Calculated properties

Within hybrid DFT (HSE06), YTl2InCl6 [No. 146] is found to have a bulk modulus of 14 GPa. Ta3Mo2WB6 [No. 5] was studied in hybrid DFT (HSE06), where its V/N equals 10.7 Å³ per atom. Within DFT (r2SCAN), MgCd3S3Se [No. 156] is found to have a V/N of 25.6 Å³ per atom. GaAl3N2P2 [No. 156] was studied in MS1, where its formation energy per atom equals -0.57 eV/atom. ZnAlAsS [No. 160] ((10-10)-plane biaxial strain: +2%) was studied in DFT (r2SCAN), where its total energy per atom referenced to zero strain equals 7.649 meV atom⁻¹ and its avg. in-plane stress (+ = tension) equals 2.823 GPa. Ga4GeP2Se [No. 121] was studied in hybrid DFT (HSE06), where its V/N equals 22.1 Å³ per atom. Within mBEEF, Cd2MgS2Te [Imm2] is found to have a formation energy per atom of -0.89 eV/atom. Cs2NiF5 [No. 123] (-3.6% strain along the [001] axis, no transverse cell relaxation) was studied in r²SCAN+rVV10, where its highest spin magnetic moment among all atomic sites equals 0.821 Bohr magnetons, its total energy per atom referenced to zero strain equals 7.704 meV atom⁻¹ and its uniaxial tensile stress (negative in compression) equals -3.600 GPa.